Sc₂Ti₂O₇ (110) (Fd3̄m), against: CdTe by band alignment in G0W0 (on r2SCAN's bands) (remark: a learned potential puts a cut that couldn't be used 0.70 J/m² lower; the crystal distorts in a learned potential) => electron injection barrier from CdTe at the most stable face (G0W0) 2.50 eV, G0W0 hole injection barrier from CdTe at the lowest-energy surface -0.15 eV, G0W0 barrier min(Φ_e, Φ_h) for injection from CdTe -0.15 eV
Sc₂MoO₆ (101̄0) (P321), against: CdTe by band alignment in G0W0 (on r2SCAN's bands) (remark: a learned potential puts a cut that couldn't be used 0.10 J/m² lower) => electron injection barrier from CdTe at the most stable face (G0W0) -0.84 eV, G0W0 hole injection barrier from CdTe at the lowest-energy surface 2.89 eV, G0W0 barrier min(Φ_e, Φ_h) for injection from CdTe -0.84 eV